Calculated properties

Task: estimate the PBEsol result for Sc3CoIn2 (space group P4/mmm) (-1.2% biaxial strain in the (110) plane) (remark: without LO-TO splitting).
Answer: highest phonon wavenumber at q = 0 (without LO–TO splitting) 275 cm^-1

Q: What does HSE06 give for CSnV2 MAX phase (space group #194) (remark: without LO-TO splitting)?
A: The highest phonon wavenumber at q = 0 (without LO–TO splitting) is 696 cm^-1.

Q: What does HSE12 give for AlAuSe4Si (space group #82) (remark: without LO-TO splitting)?
A: The highest phonon wavenumber at q = 0 (without LO–TO splitting) is 435 cm^-1.

Q: What does r2SCAN give for ScZrRuCo (space group P4mm) (+2.4% biaxial strain in the (100) plane, other dimensions held) (remark: without LO-TO splitting)?
A: The highest phonon wavenumber at q = 0 (without LO–TO splitting) is 286 cm^-1.

Task: estimate the HSE06 result for Hf3Cu (space group P4/mmm) (on the lattice of Hf3Pd) (remark: without LO-TO splitting).
Answer: highest phonon wavenumber at q = 0 (without LO–TO splitting) 142 cm^-1

Task: estimate the PBEsol result for Ca6S8Sn (space group #225) (remark: without LO-TO splitting).
Answer: highest phonon wavenumber at q = 0 (without LO–TO splitting) 284 cm^-1

Task: estimate the r2SCAN result for C4GePb5 (space group #119) ((001) plane strained biaxially by +1%, remaining dimensions unchanged) (remark: without LO-TO splitting).
Answer: highest phonon wavenumber at q = 0 (without LO–TO splitting) 496 cm^-1

Task: estimate the PBEsol result for PbSSeSr (space group #123) (remark: without LO-TO splitting).
Answer: highest phonon wavenumber at q = 0 (without LO–TO splitting) 193 cm^-1

Q: What does r2SCAN give for Co4PdSc5 (space group #123) (remark: doubtful: the cells may be in different spin or electronic states, so their differences needn't come from the stated change; without LO-TO splitting)?
A: The highest phonon wavenumber at q = 0 (without LO–TO splitting) is 322 cm^-1.

Q: What does r2SCAN give for Al4CdP4Te (space group #160) (remark: without LO-TO splitting)?
A: The highest phonon wavenumber at q = 0 (without LO–TO splitting) is 453 cm^-1.

Q: What does PBEsol give for Ag3Cu (space group #139) (remark: without LO-TO splitting)?
A: The highest phonon wavenumber at q = 0 (without LO–TO splitting) is 192 cm^-1.

Q: What does PBEsol give for Br4CuGa (space group #82) (remark: without LO-TO splitting)?
A: The highest phonon wavenumber at q = 0 (without LO–TO splitting) is 256 cm^-1.

Q: What does GFN1-xTB (tight binding) give for CSi11 (space group #156) (remark: without LO-TO splitting)?
A: The highest phonon wavenumber at q = 0 (without LO–TO splitting) is 642 cm^-1.

Task: estimate the MACE-MPA-0 (machine-learned potential) result for ordered Si0.5Ge0.125Sn0.375 (space group #25) (biaxially strained by +0.8% in the (010) plane) (remark: without LO-TO splitting).
Answer: highest phonon wavenumber at q = 0 (without LO–TO splitting) 376 cm^-1

Q: What does PET-MAD-S 1.6 (machine-learned potential) give for In3GaAs3Sb (space group Pm) (remark: without LO-TO splitting)?
A: The highest phonon wavenumber at q = 0 (without LO–TO splitting) is 222 cm^-1.

Q: What does HISS give for Al3Ti4 (space group #191) ([1-100]–[0001] shear strain: +3%) (remark: without LO-TO splitting)?
A: The highest phonon wavenumber at q = 0 (without LO–TO splitting) is 509 cm^-1.